Computed values

DFT (r2SCAN) gives tetragonal Pb<sub>3</sub>SnSeTe<sub>3</sub> (P4/mmm) a softest optical mode frequency at q = 0 (negative if unstable) of -52.08 cm^-1. DFT (LDA) predicts that L12 TiCo<sub>3</sub> (Pm-3m) (remark: without LO-TO splitting) has a top zone-centre optical mode of 303 cm^-1. SevenNet-0 (machine-learned potential) predicts that triclinic NaCuHgGeSSe<sub>3</sub> (P1) has a formation energy per atom of -0.42 eV atom⁻¹. MACE-MPA-0+D3(BJ) (machine-learned potential) gives trigonal Sn<sub>4</sub>S<sub>6</sub>TeSe (P3m1) a bulk modulus B of 35 GPa. hybrid DFT (HSE06) predicts that tetragonal Cu<sub>2</sub>CdSiSe<sub>4</sub> (I-42m) has a computed E<sub>g</sub> (direct) of 1.531 eV. hybrid DFT (HSE06) gives cubic PdCuGa<sub>2</sub> (Fm-3m) a computed bandgap of 0.00 eV. r2SCANh+SOC predicts that Cd2SnGeAs4 (I-4) has a computed bandgap of 0.36 eV. DFT-PBEsol predicts that In2NbVO8 (P2) has a static dielectric constant κ of 25.1. DFT-PBEsol gives hexagonal LaGaAl (P6<sub>3</sub>/mmc) a bulk modulus B of 70 GPa. HSE06+D3(BJ) predicts that monoclinic Hf<sub>3</sub>ZrS<sub>2</sub>Se<sub>4</sub>Te<sub>2</sub> (Cm) has a computed bandgap of 0.18 eV. DFT (LDA) gives orthorhombic Ru<sub>2</sub>CuAl (Pmmm) an average volume per atom of 12.5 A^3/atom. vdW-DF-cx predicts that trigonal Ta<sub>2</sub>WSnTe<sub>8</sub> (P3m1) has a DOS within ~0.4 eV of E<sub>F</sub> of 0.570 states/eV per atom.